DFT results

hybrid DFT (HSE06) predicts that a vacancy of O in wurtzite BeO (P63mc) (net spin 1 μB at charge +1 and 0 μB at charge 0) (remark: such values missed their lab check) has a relaxation energy (charge +1, from the geometry of charge 0) of 1.89 eV, a Huang Rhys factor (charge +1, from the geometry of charge 0) of 23, an effective phonon energy (charge +1, along the +1/0 configuration coordinate) of 74 meV, a relaxation energy (charge 0, from the geometry of charge +1) of 1.84 eV, a Huang Rhys factor (charge 0, from the geometry of charge +1) of 21 and an effective phonon energy (charge 0, along the +1/0 configuration coordinate) of 81 meV.
DD-r2SCAN gives the C_Si–C_Si center in β-Si₃N₄ (P6₃/m) (μ_tot(q = +1) = 1 μB, μ_tot(q = 0) = 0 μB, q = +1 in a metastable atomic configuration) (remark: the pair isn't bound at some charges; such values missed their lab check) a relaxation energy (charge +1, from the geometry of charge 0) of 0.90 eV, a Huang Rhys factor (charge +1, from the geometry of charge 0) of 12, an effective phonon energy (charge +1, along the +1/0 configuration coordinate) of 66 meV, a relaxation energy (charge 0, from the geometry of charge +1) of 0.97 eV, a Huang Rhys factor (charge 0, from the geometry of charge +1) of 13 and an effective phonon energy (charge 0, along the +1/0 configuration coordinate) of 69 meV.
DFT (r2SCAN) predicts that the Clᵢ–C_Si center in Si (spin magnetic moments of 0 and 1 μB in charge states +1 and 0, respectively) (remark: such values missed their lab check) has a relaxation energy (charge +1, from the geometry of charge 0) of 0.17 eV, a Huang Rhys factor (charge +1, from the geometry of charge 0) of 6.3, an effective phonon energy (charge +1, along the +1/0 configuration coordinate) of 28 meV, an effective phonon energy (charge 0, along the +1/0 configuration coordinate) of 22 meV and an emission width at 0 K (hole capture at charge 0) of 0.16 eV.
hybrid DFT (HSE06) gives the V_Ga–Al_Ga center in ZnGaInO₄ (P2/m) (ordered-cation model, N↑ − N↓ equivalent to 1 μB at q = 0 and 0 μB at q = -1) (remark: one charge is never the lowest (negative U); such values missed their lab check) a relaxation energy (charge 0, from the geometry of charge -1) of 1.39 eV, a Huang Rhys factor (charge 0, from the geometry of charge -1) of 52, an effective phonon energy (charge 0, along the 0/-1 configuration coordinate) of 24 meV, a relaxation energy (charge -1, from the geometry of charge 0) of 1.58 eV, a Huang Rhys factor (charge -1, from the geometry of charge 0) of 59 and an effective phonon energy (charge -1, along the 0/-1 configuration coordinate) of 24 meV.
DD-r2SCAN predicts that the Ge_Si–B_Si center in alpha-quartz SiO₂ (P3₂21) (spin magnetic moments of 1 and 0 μB in charge states 0 and -1, respectively) (remark: such values missed their lab check) has a relaxation energy (charge 0, from the geometry of charge -1) of 1.75 eV and a relaxation energy (charge -1, from the geometry of charge 0) of 2.52 eV.
DFT (r2SCAN) gives the V_Al–Ga_Al center in AlN (spin magnetic moments of 3 and 2 μB in charge states 0 and -1, respectively) (remark: such values missed their lab check) a relaxation energy (charge 0, from the geometry of charge -1) of 0.52 eV, a Huang Rhys factor (charge 0, from the geometry of charge -1) of 7.5, an effective phonon energy (charge 0, along the 0/-1 configuration coordinate) of 55 meV, a relaxation energy (charge -1, from the geometry of charge 0) of 0.47 eV, a Huang Rhys factor (charge -1, from the geometry of charge 0) of 6.3 and an effective phonon energy (charge -1, along the 0/-1 configuration coordinate) of 60 meV.
HISS predicts that the V_O–Ti_Hf center in monoclinic HfO₂ (P2₁/c) (O site with 3 Hf ligands, mean bond length 2.08 Å, net spin moment 2 μB when the charge is 0 and 1 μB when it is -1, metastable geometry at charge -1) (remark: such values missed their lab check) has a relaxation energy (charge 0, from the geometry of charge -1) of 1.11 eV, a Huang Rhys factor (charge 0, from the geometry of charge -1) of 35, an effective phonon energy (charge 0, along the 0/-1 configuration coordinate) of 26 meV, a relaxation energy (charge -1, from the geometry of charge 0) of 0.93 eV, a Huang Rhys factor (charge -1, from the geometry of charge 0) of 30 and an effective phonon energy (charge -1, along the 0/-1 configuration coordinate) of 25 meV.
DD-r2SCAN gives the Cᵢ–Mg_Si center in 4H-SiC (Si site with quasi-cubic stacking, spin magnetic moments of 1 μB in the +1 charge state and 0 μB in the 0 charge state, with the +1 state in a metastable atomic configuration) (remark: such values missed their lab check) a relaxation energy (charge +1, from the geometry of charge 0) of 0.31 eV, a Huang Rhys factor (charge +1, from the geometry of charge 0) of 4.7, an effective phonon energy (charge +1, along the +1/0 configuration coordinate) of 55 meV, a relaxation energy (charge 0, from the geometry of charge +1) of 0.40 eV, a Huang Rhys factor (charge 0, from the geometry of charge +1) of 5.7 and an effective phonon energy (charge 0, along the +1/0 configuration coordinate) of 63 meV.
DD-r2SCAN predicts that the point defect Sn_La in A-La₂O₃ (μ_tot(q = +1) = 0 μB, μ_tot(q = 0) = 1 μB, q = 0 in a metastable atomic configuration) (remark: one charge is never the lowest (negative U); from an extrapolated curve; such values missed their lab check) has a relaxation energy (charge 0, from the geometry of charge +1) of 2.26 eV.
DFT (r2SCAN) predicts that the V_O–Ga_Zn center in ZnO (μ_tot(q = +3) = 0 μB, μ_tot(q = +2) = 1 μB, q = +2 in a metastable atomic configuration) (remark: one charge is never the lowest (negative U); the pair isn't bound at some charges; such values missed their lab check) has a relaxation energy (charge +3, from the geometry of charge +2) of 1.10 eV, a Huang Rhys factor (charge +3, from the geometry of charge +2) of 69, an effective phonon energy (charge +3, along the +3/+2 configuration coordinate) of 14 meV and an effective phonon energy (charge +2, along the +3/+2 configuration coordinate) of 13 meV.
DD-r2SCAN predicts that the point defect V_Zn in ZnSe (spin magnetic moments of 1 and 0 μB in charge states -1 and -2, respectively) (remark: from an extrapolated curve; such values missed their lab check) has a relaxation energy (charge -1, from the geometry of charge -2) of 0.22 eV and a Huang Rhys factor (charge -1, from the geometry of charge -2) of 17.
HISS predicts that the point defect Bi_Si in Si₂N₂O (Cmc2₁) (μ_tot(q = -2) = 1 μB, μ_tot(q = -3) = 0 μB, q = -2 in a metastable atomic configuration) (remark: it has rearranged away from the named sites; one charge is never the lowest (negative U); the same atoms are lower as another defect; such values missed their lab check) has a relaxation energy (charge -2, from the geometry of charge -3) of 1.28 eV and a relaxation energy (charge -3, from the geometry of charge -2) of 1.85 eV.
r2SCAN+rVV10 with HSE06 band edges predicts that the point defect Bᵢ in orthorhombic Sb₂Se₃ (remark: a lower state may be missing; unreliable, as a larger cell changes the relaxation energy greatly) has a relaxation energy (hole capture at charge +2) of 0.28 eV and a mean phonon energy (hole capture at charge +2) of 11 meV.
DD-r2SCAN gives hafnium-site vanadium in HfSiO₄ (I4₁/amd) (spin magnetic moments of 1 and 2 μB in charge states 0 and -1, respectively) (remark: such values missed their lab check) a relaxation energy (charge 0, from the geometry of charge -1) of 1.15 eV, a Huang Rhys factor (charge 0, from the geometry of charge -1) of 24, an effective phonon energy (charge 0, along the 0/-1 configuration coordinate) of 40 meV, a relaxation energy (charge -1, from the geometry of charge 0) of 1.37 eV, a Huang Rhys factor (charge -1, from the geometry of charge 0) of 33 and an effective phonon energy (charge -1, along the 0/-1 configuration coordinate) of 36 meV.
hybrid DFT (HSE06) gives N on O's site in monoclinic ZrO2 (P21/c) (on the O site with 3 Zr neighbours at a mean 2.09 Å, net spin 1 μB at charge +4 and 0 μB at charge +3, in a metastable form at charge +3) (remark: it has rearranged away from the named sites; one charge is never the lowest (negative U); such values missed their lab check) a relaxation energy (charge +4, from the geometry of charge +3) of 1.74 eV, a Huang Rhys factor (charge +4, from the geometry of charge +3) of 44, an effective phonon energy (charge +4, along the +4/+3 configuration coordinate) of 36 meV, a relaxation energy (charge +3, from the geometry of charge +4) of 1.78 eV, a Huang Rhys factor (charge +3, from the geometry of charge +4) of 31 and an effective phonon energy (charge +3, along the +4/+3 configuration coordinate) of 53 meV.
hybrid DFT (HSE06) predicts that the point defect Cu_Sn in tetragonal rutile SnO₂ (μ_tot(q = +1) = 4 μB, μ_tot(q = 0) = 3 μB, q = 0 in a metastable atomic configuration) (remark: the spin is unsure; from an extrapolated curve; such values missed their lab check) has a relaxation energy (charge +1, from the geometry of charge 0) of 0.95 eV and a Huang Rhys factor (charge +1, from the geometry of charge 0) of 30.
DD-r2SCAN predicts that the point defect Re_Ti in rutile TiO₂ (P4₂/mnm) (spin magnetic moments of 3 and 4 μB in charge states 0 and -1, respectively) (remark: the spin is unsure; depends on the cell's size; from an extrapolated curve; such values missed their lab check) has a relaxation energy (charge -1, from the geometry of charge 0) of 0.72 eV and a Huang Rhys factor (charge -1, from the geometry of charge 0) of 16.
DFT (r2SCAN) predicts that Ni on Y's site in cubic Y2O3 (Ia-3) (on the Y site with 6 O neighbours at a mean 2.28 Å, net spin 0 μB at charge +1 and 1 μB at charge 0) (remark: a lower electronic state was found; such values missed their lab check) has a relaxation energy (charge +1, from the geometry of charge 0) of 1.15 eV, a Huang Rhys factor (charge +1, from the geometry of charge 0) of 25, an effective phonon energy (charge +1, along the +1/0 configuration coordinate) of 41 meV, a relaxation energy (charge 0, from the geometry of charge +1) of 1.21 eV, a Huang Rhys factor (charge 0, from the geometry of charge +1) of 32 and an effective phonon energy (charge 0, along the +1/0 configuration coordinate) of 33 meV.
DFT (r2SCAN) predicts that Si on C's site next to interstitial H in C (Fd-3m) (net spin 0 μB at charge +1 and 1 μB at charge 0, in a metastable form at charge +1) (remark: the pair isn't bound at some charges; such values missed their lab check) has a relaxation energy (charge +1, from the geometry of charge 0) of 0.52 eV and a relaxation energy (charge 0, from the geometry of charge +1) of 2.04 eV.
hybrid DFT (HSE06) gives the point defect Co_Mg in MgO (μ_tot(q = +1) = 2 μB, μ_tot(q = 0) = 3 μB, q = +1 in a metastable atomic configuration) (remark: a lower electronic state was found; such values missed their lab check) a relaxation energy (charge +1, from the geometry of charge 0) of 1.33 eV, a Huang Rhys factor (charge +1, from the geometry of charge 0) of 20, an effective phonon energy (charge +1, along the +1/0 configuration coordinate) of 61 meV, a relaxation energy (charge 0, from the geometry of charge +1) of 1.59 eV, a Huang Rhys factor (charge 0, from the geometry of charge +1) of 23 and an effective phonon energy (charge 0, along the +1/0 configuration coordinate) of 63 meV.
hybrid DFT (HSE06) predicts that the P_N–Ca_Ga center in GaN (μ_tot(q = +2) = 1 μB, μ_tot(q = +1) = 0 μB, q = +1 in a metastable atomic configuration) (remark: it has rearranged away from the named sites; one charge is never the lowest (negative U); such values missed their lab check) has a relaxation energy (charge +2, from the geometry of charge +1) of 0.69 eV, a Huang Rhys factor (charge +2, from the geometry of charge +1) of 23, an effective phonon energy (charge +2, along the +2/+1 configuration coordinate) of 26 meV, a relaxation energy (charge +1, from the geometry of charge +2) of 0.76 eV, a Huang Rhys factor (charge +1, from the geometry of charge +2) of 25 and an effective phonon energy (charge +1, along the +2/+1 configuration coordinate) of 26 meV.
DD-r2SCAN predicts that the point defect Br_O in β-Ga₂O₃ (C2/m) (3-coordinate O site, mean O–Ga bond length 1.91 Å, spin-only moments 1 μB (charge +2) and 0 μB (charge +1)) (remark: one charge is never the lowest (negative U); from an extrapolated curve; such values missed their lab check) has a relaxation energy (charge +2, from the geometry of charge +1) of 1.24 eV and a Huang Rhys factor (charge +2, from the geometry of charge +1) of 38.
HISS predicts that the point defect V_O in cubic Sc₂O₃ (spin magnetic moments of 0 and 1 μB in charge states +2 and +1, respectively) (remark: such values missed their lab check) has a relaxation energy (charge +2, from the geometry of charge +1) of 1.22 eV, a Huang Rhys factor (charge +2, from the geometry of charge +1) of 25, an effective phonon energy (charge +2, along the +2/+1 configuration coordinate) of 43 meV, a relaxation energy (charge +1, from the geometry of charge +2) of 1.22 eV, a Huang Rhys factor (charge +1, from the geometry of charge +2) of 24 and an effective phonon energy (charge +1, along the +2/+1 configuration coordinate) of 44 meV.
DFT (r2SCAN) predicts that the point defect Gaᵢ in GaP (spin magnetic moments of 0 and 1 μB in charge states +1 and 0, respectively) (remark: one charge is never the lowest (negative U); from an extrapolated curve; such values missed their lab check) has a relaxation energy (charge 0, from the geometry of charge +1) of 0.58 eV.
hybrid DFT (HSE06) predicts that the point defect Coᵢ in InAs (remark: a lower state may be missing; a charge may not be stable; unreliable, as a larger cell changes the relaxation energy greatly; this method missed its lab check on levels) has a relaxation energy (electron capture at charge +2) of 0.16 eV and a mean phonon energy (electron capture at charge +2) of 21 meV.